DFT results

We ran r²SCAN on SrPuF6 in Fm-3m, cubic and found that its formation enthalpy is -3.93 eV per atom.
We ran r²SCAN on Ti4FeSi3 in I4/mcm and found that its formation enthalpy is -0.73 eV per atom.